DFT results

[vdW-DF-C09] Mn9SiGe2 [No. 164] (remark: doubtful: it includes the strain energy of another functional's geometry): alloy formation enthalpy from the Pm-3m parent compounds Mn3Ge and Mn3Si = 33.73 meV/atom
[hybrid DFT (HSE06)] Mn9Si2Ge [No. 164] (remark: doubtful): alloy formation enthalpy from the Pm-3m parent compounds Mn3Ge and Mn3Si = 1.064 meV/atom